{"formula": "Cu4 Pd1 Sb1", "sg": "No. 216", "xc": "r2SCAN", "lattice constant a [Å]": 6.916, "density [g/cm³]": 9.684, "mean distance to the nearest neighbour [Å]": 2.579, "shortest distance from Cu to its first shell of neighbours [Å]": 2.435, "longest distance from Cu to its first shell of neighbours [Å]": 2.456}